CaF2-type PtAl2, r2SCAN structure | r²SCAN | ballistic conductance per area (across the (001) plane) 0.925 ×10¹⁵ S/m² | ballistic conductance per area (across the (110) plane) 0.897 ×10¹⁵ S/m² | ballistic conductance per area (across the (111) plane) 0.928 ×10¹⁵ S/m²
La3Ga (Pm-3m) | r²SCAN (remark: the lattice has imaginary phonons at 295 K in one or more functionals) | lattice constant a 4.937 Å
gas-phase dissociative ionization e⁻ + GaMe(OH)2 → Ga(OH)2⁺ + CH3 + 2 e⁻ | PBE0-D3(BJ)//ωB97X-D3(BJ) (remark: not checked against measurements) | thermochemical threshold energy at 0 K 10.94 eV
an O vacancy with added F near the interface of amorphous Al2O3 on β-Ga2O3(-201), 1.1 Å into the β-Ga2O3 from interface 1 | HSE06 (remark: one site in one model) | net spin moment (charge state +1) 0.00 μB | length of the F atom's shortest bond, to Ga (charge state +1) 1.949 Å | intrinsic atomic orbital (IAO) charge of the F atom (charge state +1) -0.42 e
V + Fe system (two neutral atoms in free space), lowest electronic state found, relative to the separate atoms | scalar-relativistic MP2 (remark: not checked against measurements) | interaction energy (0.25 Å apart) 6739.6 eV | interaction energy (0.3 Å apart) 4308.7 eV | interaction energy (0.35 Å apart) 2897.1 eV | interaction energy (0.4 Å apart) 2043.3 eV | interaction energy (0.45 Å apart) 1488.7 eV | interaction energy (0.5 Å apart) 1060.6 eV
bare (100) face of TiN, bis(ethylcyclopentadienyl)ruthenium adsorbed on a full inhibitor layer of dichlorodimethylsilane (bound by SiMe2Cl2 → SiC2H6Cl* + Cl*; 1.7 per nm²), 1.78 nm² cell | optB88-vdW//r2SCAN+rVV10 (remark: not checked against measurements) | molecular adsorption energy (negative if bound) -1.16 eV
amorphous HfO2 with 6.7×10¹⁴ OH/cm², reaction [C4H9O3P]H* + Ru(EtCp)2 → [C4H9O3P]Ru(EtCp)* + EtCpH (Ru(EtCp)2 = bis(ethylcyclopentadienyl)ruthenium) at a full inhibitor layer of butylphosphonic acid (bound by BuPO3H2 + OH* → PC4H10O3* + H2O; 3.3 per nm²), less one molecule per cell,, 1.19 nm² cell, gas at 10 Pa | transition-state theory on ωB97M-V//r2SCAN+rVV10 (remark: not checked against measurements; from a constrained structure, not a true saddle; one patch of a glass that a learned potential made; with estimated vibrations) | log10 of the net rate per site in s⁻¹, ignoring competing reactions (150 °C) -24.8 | log10 of the net rate per site in s⁻¹, ignoring competing reactions (250 °C) -18.4 | log10 of the net rate per site in s⁻¹, ignoring competing reactions (350 °C) -15.7
Hf0.5Zr0.5O2 + 3.12 at.% Sr (cation basis), orthorhombic Pbca, antipolar, with 1.56% of O sites empty to balance the dopant charge, stress-free, one quasi-random Zr16Hf15SrO63 cell | r2SCAN+rVV10 | volume per cation site 33.58 Å³
neutral Mo atom interacting with a second neutral Mo atom in vacuum, lowest electronic state found, spin-unrestricted | scalar-relativistic r2SCAN | net number of unpaired spins (0.3 Å apart) 2 | net number of unpaired spins (0.35 Å apart) 0.00 | net number of unpaired spins (0.45 Å apart) 2 | net number of unpaired spins (0.5 Å apart) 2 | net number of unpaired spins (0.6 Å apart) 2 | net number of unpaired spins (0.7 Å apart) 2
rocksalt MgO, B on the Mg site (B_{Mg}), charge +1, B relaxed off the site, no free-carrier scattering, 1e20 defects/cm³ | HSE06 (partly with r2SCAN force constants) + T-matrix and Boltzmann transport (remark: the same calculation in r2SCAN missed its lab check on dopants that give free carriers) | lattice thermal conductivity at 300 K (with only the defect's mass change) 52.4 W/(m K)
wurtzite ZnO (P63mc), H interstitial defect neighboring Li on the Zn site (H_{i}–Li_{Zn}), charge 0, C3v symmetry, local vibrational mode: the 5th highest of 5, 2-fold degenerate, in a phonon gap | r²SCAN (remark: its lab check passed, but had no case like this) | harmonic wavenumber 325 cm-1 | harmonic wavenumber (D in place of the defect's H) 313 cm-1 | harmonic wavenumber (⁶Li in place of ⁷Li at the defect's Li) 327 cm-1
Si-terminated fluorite CoSi2(111) with one surface Co vacancy per cell, cut with its top layer 0.77 Å above the next (Co) layer, 147 Å² surface cell | r2SCAN + Boltzmann transport (remark: this method missed its lab check on pure metals) | diffuseness 1 - p of electron scattering (share of drift momentum lost, 0 if specular) 0.644 | added resistivity times thickness per surface of a thick film 12.16 μΩ cm nm | diffuse-scattering cross-section per defect 48.5 Å² | rise in resistivity times thickness over the clean surface's, scaled to one defect per nm² 9.16 μΩ cm nm